Task: estimate the r2SCAN+U result for Mg<sub>14</sub>CrVO<sub>16</sub> [P4/mmm, tetragonal].
Answer: splitting between the top valence band and the next same-spin band 0.52 eV

Q: What does r2SCAN give for Sc<sub>6</sub>C<sub>2</sub>PSe<sub>3</sub> [C2/m, monoclinic]?
A: The scandium 3d density of states at the Fermi energy per eV per scandium atom is 0.35, the carbon 2p density of states at the Fermi energy per eV per carbon atom is 0.034, the phosphorus 3p density of states at the Fermi energy per eV per phosphorus atom is 0.046 and the selenium 4p density of states at the Fermi energy per eV per selenium atom is 0.037.

Q: What does r2SCAN give for Ag<sub>4</sub>Ga<sub>5</sub>Al [P2/m, monoclinic]?
A: The 450 nm reflectance is 76 %, the 550 nm reflectance is 78 %, the 633 nm reflectance is 79 % and the 650 nm reflectance is 79 %.

Task: estimate the r2SCAN result for Li<sub>2</sub>AgZnF<sub>6</sub> [P1, triclinic].
Answer: electron effective mass in a direction tilted 7 degrees from the a axis 11 m_0